Computed values

Hf4Ru3Zn (space group Pmmm), 99Ru Mössbauer spectrum / DFT-r2SCAN / site-averaged isomer shift δ_IS (rel. to Ru metal) -0.02 mm/s
rhombohedral Sc4Ru3Al (space group R-3m), 99Ru Mössbauer spectrum / DFT-r2SCAN / site-averaged isomer shift δ_IS (rel. to Ru metal) -0.08 mm/s